According to PET-MAD-S 1.6 (machine-learned potential), a neutral Au-site vacancy in Sc3Au2CuZn3 (space group P31m) (27-atom cell, chemical potentials of the pure elements) (remark: doubtful: it relaxed to a cell whose proportions differ from the given one's by over 8%) has an E_f of 2.14 eV.
At the r2SCAN level, a neutral native Ag interstitial in Ca2AgZn5 (space group P2_1/m) (32-atom cell, chemical potentials of the pure elements) shows an E_f of 0.42 eV.
According to r2SCAN, a neutral Mn-site vacancy (next to 1 Cr and 6 Te) in Mn2TiCrTe6 (space group R3) (30-atom cell, chemical potentials of the pure elements) has an E_f of 1.44 eV.
At the HSE06 level, a neutral Al-site vacancy (next to 2 As and 2 P) in ordered AlP0.25As0.5Sb0.25 (space group Amm2) (32-atom cell, chemical potentials of the pure elements) (remark: doubtful: it includes the strain energy of another functional's geometry) shows an E_f of 5.10 eV.